First-principles data

Within HSE06@PBE, ilmenite-type MgSnO3 (under 2.5 GPa) is found to have a calculated direct band gap of 4.750 eV.

hexagonal La2O3 (P-3m1) ((11-20) in-plane biaxial strain of -1.5%) was studied in HSE06, where its calculated direct band gap equals 5.448 eV. In experiments on La2O3 (C-form, Ia-3), the optical gap is 5.6 eV (film, onset of strong absorption, UV absorption edge).